At the r2SCAN+rVV10 level, orthorhombic CuCsGeTe3 (C222_1) shows an atomic volume of 34 Å^3/atom.